Calculated properties

| crystal | case | theory | remark | thermodynamic threshold (T = 0 K) [eV] |
|---|---|---|---|---|
| fragmentation of gaseous CF3CHFCF3 into CF3CHF and CF3⁻ upon electron capture | parent molecule: 1,1,1,2,3,3,3-heptafluoropropane | B2GP-PLYP-D3(BJ)//ωB97X-D3(BJ) | not checked against measurements | 2.18 |
| gas-phase dissociative ionization e⁻ + WCp(CO)2 → W(CO)2⁺ + Cp + 2 e⁻ | - | B2GP-PLYP-D3(BJ)//ωB97X-D3(BJ) | not checked against measurements; a ground state's spin is unsure | 12.43 |
| gas-phase dissociative electron attachment e⁻ + MoF5(SMe) → MoF4(SMe)⁻ + F | - | r²SCAN-D4//ωB97X-D3(BJ) | not checked against measurements | 1.11 |
| the gas-phase ion-pair formation e⁻ + CHClI2 → CClI2⁺ + H⁻ + e⁻ | - | PBE0-D3(BJ)//ωB97X-D3(BJ) | not checked against measurements | 10.76 |
| gas-phase dissociative electron attachment e⁻ + ZnH(tBu) → Zn(tBu)⁻ + H | - | B2GP-PLYP-D3(BJ)//ωB97X-D3(BJ) | not checked against measurements | 2.24 |
| loss of neutral PF3 on electron ionization of gas-phase Cr(PF3) to leave Cr⁺ and 2 free electrons | - | r²SCAN-D4//ωB97X-D3(BJ) | not checked against measurements | 7.57 |
| fragmentation of a free IrI molecule into Ir⁺ + I⁻ by inelastic electron scattering | - | r²SCAN-D4//ωB97X-D3(BJ) | not checked against measurements; a ground state's spin is unsure | 8.60 |
| gas-phase dissociative electron attachment e⁻ + Ti(C5Me5)(OMe) → Ti(OMe) + C5Me5⁻ | - | r²SCAN-D4//ωB97X-D3(BJ) | not checked against measurements; a ground state's spin is unsure | 3.02 |
| gas-phase dissociative electron attachment e⁻ + MgH(NEtMe) → Mg(NEtMe)⁻ + H | - | B2GP-PLYP-D3(BJ)//ωB97X-D3(BJ) | not checked against measurements | 1.85 |
| the gas-phase ion-pair formation e⁻ + AsMe → As⁻ + CH3⁺ + e⁻ | - | ωB97M-V//ωB97X-D3(BJ) | not checked against measurements | 11.34 |
| the gas-phase dissociative electron attachment e⁻ + HfH2Cl → HfH2 + Cl⁻ | - | r²SCAN-D4//ωB97X-D3(BJ) | not checked against measurements | 1.98 |
| gas-phase DEA reaction WH2F2 + e⁻ → WH2F⁻ + F | - | B2GP-PLYP-D3(BJ)//ωB97X-D3(BJ) | not checked against measurements; a ground state's spin is unsure | 4.87 |
| gas-phase ion-pair formation e⁻ + Ge(hmds) → Ge⁻ + hmds⁺ (rearranged) + e⁻ | hmds: bis(trimethylsilyl)amido | PBE0-D3(BJ)//ωB97X-D3(BJ) | not checked against measurements | 8.04 |
| the gas-phase dissociative electron attachment e⁻ + Nb(NtBu)H → NbH + NtBu⁻ | - | B2GP-PLYP-D3(BJ)//ωB97X-D3(BJ) | not checked against measurements | 5.50 |
| gas-phase DEA reaction CFCl2I + e⁻ → CCl2I + F⁻ | - | ωB97M-V//ωB97X-D3(BJ) | not checked against measurements | 1.12 |
| gas-phase dissociative ionization e⁻ + Si(nPr)Cl3 → SiCl3⁺ + nPr + 2 e⁻ | - | CCSD(T)//ωB97X-D3(BJ) | not checked against measurements | 11.77 |
| gas-phase DEA reaction NbOCl2 + e⁻ → NbOCl⁻ + Cl | - | B2GP-PLYP-D3(BJ)//ωB97X-D3(BJ) | not checked against measurements | 3.32 |
| gas-phase dissociative electron attachment e⁻ + EtCpH → EtCp + H⁻ | parent molecule: 1-ethylcyclopentadiene | ωB97M-V//ωB97X-D3(BJ) | not checked against measurements | 2.63 |
| gas-phase dissociative ionization e⁻ + TaCl4(OPh) → TaCl3(OPh) + Cl⁺ + 2 e⁻ | - | r²SCAN-D4//ωB97X-D3(BJ) | not checked against measurements | 17.06 |
| ionizing electron–Ir(PH3) collision yielding PH3⁺ + Ir + 2e in the gas phase | - | r²SCAN-D4//ωB97X-D3(BJ) | not checked against measurements; includes a large, rough spin-orbit shift | 11.96 |
| dissociative (e,2e) reaction of gas-phase BH(CO) leading to neutral B(CO) and the H⁺ ion | - | B2GP-PLYP-D3(BJ)//ωB97X-D3(BJ) | not checked against measurements | 17.98 |
| SnBr3⁺ formation from gas-phase SnBr3I (e⁻ + SnBr3I → SnBr3⁺ + I + 2e⁻) | - | r²SCAN-D4//ωB97X-D3(BJ) | not checked against measurements | 10.59 |
| gas-phase dissociative electron attachment e⁻ + SiMe2(NHSiMe3) → SiMe2 + NHSiMe3⁻ | - | r²SCAN-D4//ωB97X-D3(BJ) | not checked against measurements | 2.18 |
| the gas-phase dissociative electron attachment e⁻ + WO2(OiPr)2 → WO(OiPr)2 + O⁻ | - | ωB97M-V//ωB97X-D3(BJ) | not checked against measurements | 5.32 |